We ran r²SCAN+rVV10 on the reaction benzaldehyde → benzaldehyde* (bound by its C and its O) on amorphous HfO2 with 6.7 OH/nm² (surface cell area 1.19 nm²) (remark: one patch of a glass that a learned potential made) and found that its Bader charge of the reacting Hf atom at the transition state is 2.72 e and its Bader charge of the reacting C atom at the transition state is 1.01 e.